{"formula": "Nb4GeSiN2", "sg": "P-6m2", "xc": "DFT-PBEsol", "N(E) within ~0.2 eV of EF [states/eV per atom]": 0.489, "G_Hill [GPa]": 84.62, "E_Hill [GPa]": 224.9, "c11 [GPa]": 282.4, "c12 [GPa]": 179.9, "c13 [GPa]": 187.4}
{"formula": "Nb2Ru3", "sg": "I4/mmm", "xc": "HSEsol+SOC", "atomic volume [Å³/atom]": 15}
{"formula": "W₂IrPt", "sg": "Pmmm", "xc": "r2SCAN+rVV10", "atomic volume [Å³/atom]": 15}
{"formula": "Pb₃SnSeTe₃", "sg": "P4/mmm", "case": "+3% equibiaxial strain in (001), other strain components zero", "xc": "DFT-PBEsol", "remark": "without LO-TO splitting", "highest phonon wavenumber at q = 0 (without LO–TO splitting) [cm-1]": 121}
{"formula": "Ga4PAsSb2", "sg": "Pmm2", "xc": "DFT (LDA)", "atomic volume [Å³/atom]": 24}
{"formula": "Al₂CO", "sg": "R-3m", "case": "+2.25% equibiaxial strain in (10-10), other strain components zero", "xc": "mBJ", "theoretical minimum direct energy gap [eV]": 1.420}
{"formula": "NbTa2MoB4", "sg": "Amm2", "xc": "DFT-HSE06", "formation enthalpy [eV atom⁻¹]": -0.8}
{"formula": "Y₂RhSi", "sg": "Amm2", "xc": "MACE-MPA-0 (machine-learned potential)", "G_Hill [GPa]": 29.59, "E_Hill [GPa]": 79.33, "Poisson's ratio νH in the Hill approximation": 0.341, "longitudinal wave speed cL in a polycrystal [km s⁻¹]": 4.598, "transverse sound velocity vt of the polycrystalline aggregate [km s⁻¹]": 2.261, "Debye temperature from elastic constants [K]": 269.2}
{"formula": "Y₃Au₂Zn", "sg": "P4/mmm", "xc": "DFT-HSE06", "remark": "doubtful: it includes the strain energy of another functional's geometry", "formation enthalpy [eV atom⁻¹]": -0.7}
{"formula": "BaB₂GeO₆", "sg": "R-3", "case": "under uniaxial strain of -1.5% in the [0001] direction", "xc": "DFT-r2SCAN", "unit cell dimension a [Å]": 4.869, "lattice parameter c [Å]": 17.01, "density [g/cm³]": 4.673, "mean nearest-neighbor separation [Å]": 1.559, "minimum first-shell coordination distance d_min of B [Å]": 1.376, "maximum distance from B to its first-shell neighbors [Å]": 1.376}
{"formula": "Nb₂MoCo", "sg": "P4/mmm", "case": "under uniaxial strain of +2.4% in the [001] direction", "xc": "TASK", "net spin moment [μ_B/atom]": 0.3}
{"formula": "ZrTa₂Ge₂Si₄", "sg": "C222", "xc": "r2SCAN+SOC", "N(E) within ~0.2 eV of EF [states/eV per atom]": 0.198}